- Li2Pd2Be [R-3m]: r²SCAN modulus of rigidity (G) 30 GPa, E-modulus 81 GPa